{"formula": "3C-carborundum", "case": "Ru on the Si site (Ru_{Si}), defect conc. 1E20/cm³, charge 0", "xc": "r²SCAN + T-matrix and Boltzmann transport", "remark": "this method missed its lab check; may not be converged in the phonon mesh", "thermal conductivity (lattice part, 200 K) [W m-1 K-1]": 302, "thermal conductivity (lattice part, 400 K) [W m-1 K-1]": 178, "thermal conductivity (lattice part, 600 K) [W m-1 K-1]": 127}